r²SCAN run on RhPb₂LiO₆ (P2₁/c) finished: number of 6s electrons per lead atom in filled states = 1.2, Pb 6s-band center vs. VBM (occupied states) = -7.33 eV, number of 6p electrons per lead atom in filled states = 0.9, Pb 6p-band center vs. VBM (occupied states) = -4.53 eV, number of 4d electrons per rhodium atom in filled states = 7.0, Rh 4d-band center vs. VBM (occupied states) = -2.86 eV